With SOGGA11, we obtain for Mg2TaIn (P4/mmm) a formation energy of 0.2 eV/atom.
Calculations on LiCuIn2Te4 (I-42m) with r²SCAN+D3(BJ)-ATM yield a formation energy of -0.5 eV/atom.
Calculations on Hf2ZrTiN4 (P3m1) with vdW-DF3-opt2 yield a formation energy of -1.9 eV/atom.
With HSE06, we obtain for BaRhZn2 (R-3m) a formation energy of -0.4 eV/atom.
With RPA@r²SCAN, we obtain for Nb2Fe (P-3m1) a formation energy of 0.0 eV/atom.
Calculations on Ta2SiC (Immm) with HSE06 yield a formation energy of -0.2 eV/atom.
Calculations on Al4N3As (R-3m) with HSE06 yield a formation energy of -0.7 eV/atom.
With PET-OMat-S (machine-learned potential), we obtain for YNi2GeSb (I4mm) a formation energy of -0.6 eV/atom.
With HSE06, we obtain for Ta2AuAl (Cmm2) (remark: doubtful: it includes the strain energy of another functional's geometry) a formation energy of -0.2 eV/atom.
Calculations on SrMgZn2Ga2 (P-3m1) with r²SCAN+SOC yield a formation energy of -0.3 eV/atom.
With r2SCAN, we obtain for MgGa2SiSb4 (I-42m) a formation energy of -0.2 eV/atom.
With rVV10, we obtain for SbAs3O4F4 (P1) a formation energy of -1.7 eV/atom.